First-principles data

The band of the O-H stretch of OH bonded to Mg and Si (one mode per cell) at the reacting site after the step Mg-O-H* + HfCl4 → Mg-O-HfCl3* + HCl (earlier: MgCp2 binds at O-H and loses Cp as CpH, then H2O replaces the grafted group's Cp with OH, releasing CpH) on α-cristobalite SiO₂(101) surface with 4.9 single silanol groups per nm² (1.6 nm² cell) was studied in DFT-PBEsol (remark: not checked against measurements; the product may have lower forms), where its absolute IR intensity A per cell (E-field perpendicular to the surface) equals 1.6 km/mol.